First-principles data

When CH$_3$CHC(a) → CH$_2$CHC(a) + H(a) on the Ir(111) facet is calculated with rev-vdW-DF2, the d(C–H) at the transition state for the bond being cleaved is 1.49 angstrom, the absolute value of the transition-state imaginary frequency, frozen slab is 737 1/cm, the net atomic Bader charges summed over the adsorbate in the transition state is -0.28 e and the ΔZPE‡ (forward) is -0.13 eV.
We ran rev-vdW-DF2 on the surface reaction CH$_2$C(O)CHC(CH$_2$)O_ads → CH$_2$C(O)CHC(CH)O_ads + H_ads on Rh(111) with 6.0 × 10¹⁴ cm⁻² of preadsorbed CO (periodic surface cell of 1.01 square nanometres) and found that its d(C–H) at the transition state for the bond being cleaved is 1.73 angstrom, its absolute value of the transition-state imaginary frequency, frozen slab is 631 1/cm, its net atomic Bader charges summed over the adsorbate in the transition state is -0.64 e and its ΔZPE‡ (forward) is -0.16 eV.
We ran rev-vdW-DF2 on CH$_3$C(O)$_2$CHC(CH$_2$)O(a) → CH$_3$C(O)$_2$CHC(CH)O(a) + H(a) on the Ru(10-11) facet and found that its d(C–H) at the transition state for the bond being cleaved is 1.61 angstrom, its absolute value of the transition-state imaginary frequency, frozen slab is 885 1/cm, its net atomic Bader charges summed over the adsorbate in the transition state is -1.77 e and its ΔZPE‡ (forward) is -0.19 eV.
We ran rev-vdW-DF2 on the dissociation of adsorbed CH$_3$OH into adsorbed CH$_2$OH and H on the N/Ti-terminated TiN(100) surface and found that its d(C–H) at the transition state for the bond being cleaved is 1.53 angstrom, its absolute value of the transition-state imaginary frequency, frozen slab is 778 1/cm, its net atomic Bader charges summed over the adsorbate in the transition state is -0.16 e and its ΔZPE‡ (forward) is -0.15 eV.
When the reaction Mo(C6H6)2* → Mo(cyclo[CCHCHCHCHCH])(C6H6)* + H* on Mo(110) precovered with 9.1 NH per nm² (1.75 nm² cell) is calculated with rev-vdW-DF2 (remark: the barrier may be too high, as the path starts above the reactants' lowest state; the layer rearranges into a higher form than its reference, and a lower one may exist), the d(C–H) at the transition state for the bond being cleaved is 1.43 angstrom, the absolute value of the transition-state imaginary frequency, frozen slab is 957 1/cm, the net atomic Bader charges summed over the adsorbate in the transition state is -0.87 e and the ΔZPE‡ (forward) is -0.15 eV.
We ran rev-vdW-DF2 on the reaction CoCp(CO)2* → Co(cyclo[CCHCHCHCH])(CO)2* + H* on Si-terminated CoSi2(111) precovered with 16.1 Si per nm² (periodic surface cell of 1.49 square nanometres) (remark: the barrier may be too high, as the path starts above the reactants' lowest state; the barrier may be too low, as DFT didn't follow the whole path) and found that its d(C–H) at the transition state for the bond being cleaved is 1.60 angstrom, its absolute value of the transition-state imaginary frequency, frozen slab is 656 1/cm, its net atomic Bader charges summed over the adsorbate in the transition state is -0.87 e and its ΔZPE‡ (forward) is -0.19 eV.
When the reaction CHCHCHCHCO* + O* → CCHCHCHCO* + OH* on Co(0001) is calculated with rev-vdW-DF2, the d(C–H) at the transition state for the bond being cleaved is 1.43 angstrom, the H-O bond length in the transition state (forming bond) is 1.28 angstrom, the absolute value of the transition-state imaginary frequency, frozen slab is 1556 1/cm, the net atomic Bader charges summed over the adsorbate in the transition state is -1.91 e and the ΔZPE‡ (forward) is -0.12 eV.
When the reaction CH3C(CH2)OH* → CH3C(CH)OH* + H* on Al/Co-terminated CoAl(110) is calculated with rev-vdW-DF2, the d(C–H) at the transition state for the bond being cleaved is 1.65 angstrom, the absolute value of the transition-state imaginary frequency, frozen slab is 732 1/cm, the net atomic Bader charges summed over the adsorbate in the transition state is -0.92 e and the ΔZPE‡ (forward) is -0.12 eV.
We ran rev-vdW-DF2 on the reaction Pt(MeCp)(CH3)3* → Pt(MeCp)(CH2)(CH3)2* + H* on Si-terminated PtSi(011) (axes b < a < c) and found that its d(C–H) at the transition state for the bond being cleaved is 1.52 angstrom, its absolute value of the transition-state imaginary frequency, frozen slab is 1334 1/cm, its net atomic Bader charges summed over the adsorbate in the transition state is -0.36 e and its ΔZPE‡ (forward) is -0.16 eV.
When the reaction CH3CH2CH2* → CH3CHCH2* + H* on Si-terminated C49-TiSi2(021) (axes a < c < b) is calculated with rev-vdW-DF2, the d(C–H) at the transition state for the bond being cleaved is 1.92 angstrom, the absolute value of the transition-state imaginary frequency, frozen slab is 449 1/cm, the net atomic Bader charges summed over the adsorbate in the transition state is -1.36 e and the ΔZPE‡ (forward) is -0.20 eV.
When CH$_3$CC(a) → CH$_2$CC(a) + H(a) on the Ni(111) facet is calculated with rev-vdW-DF2, the d(C–H) at the transition state for the bond being cleaved is 1.58 angstrom, the absolute value of the transition-state imaginary frequency, frozen slab is 988 1/cm, the net atomic Bader charges summed over the adsorbate in the transition state is -0.67 e and the ΔZPE‡ (forward) is -0.16 eV.
When the reaction chd* → cyclo[CH2CHCHCHCHCH]* + H* on Al-terminated RuAl(100) (chd: 1,3-cyclohexadiene) is calculated with rev-vdW-DF2 (remark: the program warned about an electronic state), the d(C–H) at the transition state for the bond being cleaved is 1.85 angstrom, the absolute value of the transition-state imaginary frequency, frozen slab is 390 1/cm, the net atomic Bader charges summed over the adsorbate in the transition state is -1.59 e and the ΔZPE‡ (forward) is -0.14 eV.
When Ta(CH$_3$CH(CH$_2$)CH$_3$)Cl$_4$* → Ta(CH$_3$C(CH$_2$)CH$_3$)Cl$_4$* + H* on the Al-terminated Al$_3$Ta(110) surface is calculated with rev-vdW-DF2 (remark: the barrier may be too low, as DFT didn't follow the whole path), the d(C–H) at the transition state for the bond being cleaved is 1.63 angstrom, the absolute value of the transition-state imaginary frequency, frozen slab is 729 1/cm, the net atomic Bader charges summed over the adsorbate in the transition state is -2.07 e and the ΔZPE‡ (forward) is -0.13 eV.
We ran rev-vdW-DF2 on CH$_2$CHO(a) → CHCHO(a) + H(a) on the Cu(111) facet and found that its d(C–H) at the transition state for the bond being cleaved is 1.76 angstrom, its absolute value of the transition-state imaginary frequency, frozen slab is 997 1/cm, its net atomic Bader charges summed over the adsorbate in the transition state is -0.80 e and its ΔZPE‡ (forward) is -0.18 eV.
We ran rev-vdW-DF2 on the dissociation of adsorbed CH$_3$CHCH into adsorbed CH$_3$CCH and H on the Co/Si-terminated CoSi(100) surface (remark: a much lower path may exist) and found that its d(C–H) at the transition state for the bond being cleaved is 1.61 angstrom, its absolute value of the transition-state imaginary frequency, frozen slab is 648 1/cm, its net atomic Bader charges summed over the adsorbate in the transition state is -1.05 e and its ΔZPE‡ (forward) is -0.18 eV.
We ran rev-vdW-DF2 on the reaction Mo(C6H6)* → Mo(cyclo[CCHCHCHCHCH])* + H* on Si-terminated Mo3Si(110) and found that its d(C–H) at the transition state for the bond being cleaved is 1.77 angstrom, its absolute value of the transition-state imaginary frequency, frozen slab is 844 1/cm, its net atomic Bader charges summed over the adsorbate in the transition state is -0.13 e and its ΔZPE‡ (forward) is -0.19 eV.